formula, space group, method, result
BaPdBi2, Cmcm, r²SCAN+rVV10, spectral reflectance R(λ) at 450 nm 41 %; spectral reflectance R(λ) at 550 nm 44 %; spectral reflectance R(λ) at 633 nm 51 %; spectral reflectance R(λ) at 650 nm 52 %
Zr₄RhPd₃, #6, DFT-r2SCAN, CIELAB lightness L* 77; CIELAB a* -1; CIE 1976 b* coordinate 7; chroma C* 7
antiperovskite La₃AlN, -, r²SCAN+rVV10, bare Drude plasma energy 3.37 eV; energy of the lowest plasmon mode 11.43 eV; localised surface plasmon Q factor (−ε1/ε2) for 633 nm light 0.47; solar absorptance αs (opaque) 45 %; visible light transmittance of a 10 nm film 32 %; average interband contribution to Im(ε) in the 800–2500 nm range 22
CaY3Ru2, P4/mmm, DFT-r2SCAN, volume 25.4 A^3/atom